Computed values

With r²SCAN, we obtain for Sr2NdTaO6 [P21/c] (remark: 4f moments left out) a total magnetic moment per atom of 0.00 μ_B/atom.
Calculations on SrPd2Au4 [I4/mmm] with r²SCAN yield a total magnetic moment per atom of 0.00 μ_B/atom.
Calculations on ZrSe2S [P21/m] with r2SCAN+rVV10 yield a total magnetic moment per atom of 0.00 μ_B/atom.
Calculations on LiGeNbO5 [Pnma, orthorhombic] with r2SCAN+rVV10 yield a total magnetic moment per atom of 0.00 μ_B/atom.
With r2SCAN+U+rVV10, we obtain for CrNbO5 [P4/n] a total magnetic moment per atom of 0.14 μ_B/atom.
With r2SCAN+D4, we obtain for Ga(NH3)2F3 [C2/m] a total magnetic moment per atom of 0.00 μ_B/atom.
With HSE, we obtain for CuAu-ordered GaAlN2 [P-4m2, tetragonal] a total magnetic moment per atom of 0.00 μ_B/atom.
Calculations on BeGeSbP [Cc, monoclinic] with r²SCAN yield a total magnetic moment per atom of 0.00 μ_B/atom.
Calculations on BaAg2SiS4 [I222, orthorhombic] with r2SCAN+rVV10 yield a total magnetic moment per atom of 0.00 μ_B/atom.
With r2SCAN+rVV10, we obtain for RbAgHfSe3 [Cmcm] a total magnetic moment per atom of 0.00 μ_B/atom.
Calculations on Ga(IO3)3 [P63] with r²SCAN yield a total magnetic moment per atom of 0.00 μ_B/atom.
With r²SCAN, we obtain for LuHgIn [P-62m, hexagonal] a total magnetic moment per atom of 0.00 μ_B/atom.
With HSE, we obtain for magnesium hafnate [R-3, rhombohedral] a total magnetic moment per atom of 0.00 μ_B/atom.
With r²SCAN, we obtain for Ta2AuAl3 [P63/mmc, hexagonal] a total magnetic moment per atom of 0.00 μ_B/atom.
Calculations on Ti2Ta2C3 [C2/m, monoclinic] with r²SCAN yield a total magnetic moment per atom of 0.00 μ_B/atom.
Calculations on LiNi4Si [Cmmm, orthorhombic] with r²SCAN yield a total magnetic moment per atom of 0.00 μ_B/atom.